rhenium [#194], C bound to a monovacancy, equilibrium vacancies, 1 bar CH₄ + 1 bar H₂, compound formation excluded / r2SCAN (remark: not checked against measurements) / common logarithm of the equilibrium C-to-host atom ratio in solid solution at 100 °C -44.6 / common logarithm of the equilibrium C-to-host atom ratio in solid solution at 400 °C -22.1 / common logarithm of the equilibrium C-to-host atom ratio in solid solution at 800 °C -11.4